r2SCAN gives CoPdSi<sub>2</sub> (Pmc2<sub>1</sub>, orthorhombic) a volume of 13 Å³ per atom.

r2SCAN predicts that CRu<sub>2</sub> (Pnnm, orthorhombic) (using the Co<sub>2</sub>C cell parameters) has a mean distance to the nearest neighbour of 1.876 Å and a mean distance from the Ru site to its 3 nearest neighbours of 1.896 Å.